First-principles data

Crystal & Symmetry & Case & Theory & Remark & Core-level Lu 4d binding-energy shift (relative to Lu on Hf's site at charge -1) [eV] \\
\hline
monoclinic HfO2 & P21/c & Lu on Hf's site next to interstitial Cu, charge 0, atom: Lu with 7 O at 2.20 to 2.30 Å and 1 Cu at 2.70 Å, part of the defect & PBEsol ΔSCF on r2SCAN geometries & such values missed their lab check, which had only other elements & 0.27 \\